Computed values

compound; symmetry; method; remark; result; observed
Zr6CoZn; I4/mmm; r2SCAN; -; "ω_p 3.38 eV; rms band velocity at the Fermi level 3.33 ×10⁵ m/s; product of resistivity and mean free path 15.1 ×10⁻¹⁶ Ω m²; minimum unscreened plasma frequency 2.36 eV; max. plasma freq. 3.79 eV; ρλ product along the best axis 12.2 ×10⁻¹⁶ Ω m²"; -
tetragonal Y2Rh5AgB2; P4/mbm; r2SCAN; -; "ε′(633 nm) -4.4; imaginary dielectric function ε_2(633 nm) 21"; -
trigonal SrCaAu2Sb2; P-3m1; r2SCAN+rVV10; -; DOS at E_F with SOC 0.03 per eV per atom; -
orthorhombic BaSrMnSe3; Pnma; r2SCAN+rVV10 shifted to the HSE06 gap; -; "index of refraction for a-polarized light (589 nm) 2.47; refractive index n along [010] at λ = 589 nm 2.52; RI at 589 nm (along c) 2.48"; -
PbSe; Cm; HSE06; -; theoretical band-gap energy 1.4 eV; PbSe (Fm-3m): band gap = 0.28 eV (300 K)
orthorhombic YNi4Rh; Cmmm; r2SCAN; -; "imaginary dielectric function ε_2 (interband only) at 0.5 eV 80; imaginary dielectric function ε_2 (interband only) at 0.75 eV 57; imaginary dielectric function ε_2 (interband only) at 1 eV 46; imaginary dielectric function ε_2 (interband only) at 1.25 eV 38; imaginary dielectric function ε_2 (interband only) at 1.5 eV 32; imaginary dielectric function ε_2 (interband only) at 2 eV 23"; -
trigonal Rb3LiCu2F9; P-3m1; HSE06; -; theoretical minimum direct band gap 1.08 eV; -
monoclinic Na2Sc2ZrS6; C2/m; r2SCAN; -; E_f -2.0 eV per atom; -
monoclinic Ba2Pd6AgGe; C2/m; r2SCAN; -; "mean atoms-in-molecules (AIM) basin volume for Ba 26.4 Å3; mean atoms-in-molecules (AIM) basin volume for Pd 21.7 Å3; mean atoms-in-molecules (AIM) basin volume for Ag 22.4 Å3; mean atoms-in-molecules (AIM) basin volume for Ge 16.7 Å3"; -
tetragonal ordered Sc3In0.75Ga0.25; P4/mmm; r2SCAN; -; incompressibility 66 GPa; -
trigonal RbCrTeO6; P312; r2SCAN; -; effective mass of holes in the a–b plane 6.8 m0; -
CsTlAg2Br6; R3; r2SCAN+rVV10 shifted to the HSE06 gap; -; "theoretical absorption threshold measured from the band-gap energy 0.26 eV; E_onset (direct absorption, α = 10/μm) 1.84 eV; 589 nm absorption coefficient due to k-conserving transitions 3.4 per μm; maximum theoretical PV efficiency for a 0.5-micrometer-thick absorber (direct absorption only) 26.2 %"; -
triclinic Li6Pu2O7; P-1; r2SCAN+U; -; maximum sphere-projected spin moment 3.48 μB; -
tetragonal TiPt7Ge2; I4/mmm; r2SCAN; metallic, and in good metals electrons carry most of the heat; "Pugh ratio (K/G) 2.96; longitudinal speed of sound 4.39 km/s; shear wave velocity 2.12 km/s; v_m 2.38 km/s; Θ_D 281 K; lower limit of lattice thermal conductivity 0.76 W m⁻¹ K⁻¹"; -
LaAs; Pm-3m; r2SCAN+rVV10; -; "imaginary dielectric function ε_2 (interband only) at 0.5 eV 16; imaginary dielectric function ε_2 (interband only) at 0.75 eV 17; imaginary dielectric function ε_2 (interband only) at 1 eV 12; imaginary dielectric function ε_2 (interband only) at 1.25 eV 9.3; imaginary dielectric function ε_2 (interband only) at 1.5 eV 6.2; imaginary dielectric function ε_2 (interband only) at 2 eV 4.1"; -
trigonal RbFeTeO6; P312; r2SCAN+U; -; "mean atoms-in-molecules (AIM) basin volume for Rb 27.0 Å3; mean atoms-in-molecules (AIM) basin volume for Fe 6.4 Å3; mean atoms-in-molecules (AIM) basin volume for Te 8.8 Å3; mean atoms-in-molecules (AIM) basin volume for O 15.2 Å3"; -
VAl2; I41/amd; r2SCAN; -; "main component V_zz of the EFG tensor at V -1.64 ×10²¹ V/m²; electric field gradient asymmetry η at the vanadium nucleus 0.49; V quadrupolar coupling magnitude 2.07 MHz; highest ν_NQR(V) 0.432 MHz"; -
SrRhOsO6; P312; r2SCAN; -; "theoretical minimum direct band gap 0.37 eV; theoretical SOC-corrected band gap 0.24 eV"; -
Li2Mg2(SO4)3; Pbcn; r2SCAN shifted to the HSE06 gap; -; "static refractive index n(0) 1.54; ε_∞ 2.36; optical constant n at 589 nm 1.55; long-wavelength refractive-index anisotropy 0.006; birefringence Δn at 589 nm 0.006; Abbe number V_d 91"; -
cubic MgV4S8; F-43m; r2SCAN; -; "E_VBM − E_VBM(opposite spin) 0.18 eV; energy of the other spin channel's band edge above the conduction band minimum 0.08 eV"; -
Cu6ScO8Cl; Fm-3m; r2SCAN; -; "imaginary dielectric function ε_2 (interband only) at 3 eV 5.1; imaginary dielectric function ε_2 (interband only) at 5 eV 1.4"; -
hexagonal Ta2CuZn3; P63/mmc; r2SCAN; -; "width of the hyperbolic region 0.00 eV; ⟨ε_2^inter⟩ (800–2500 nm) 46"; -
FeVTe3; P21/m; r2SCAN+rVV10; -; incompressibility 27 GPa; -
orthorhombic NbBeBi; Cmcm; r2SCAN+rVV10; -; "Be quadrupolar coupling magnitude 0.347 MHz; highest ν_NQR(Be) 0.176 MHz; main component V_zz of the EFG tensor at Bi -28.5 ×10²¹ V/m²; electric field gradient asymmetry η at the bismuth nucleus 0.28; Bi quadrupolar coupling magnitude 291 MHz; highest ν_NQR(Bi) 48.1 MHz"; -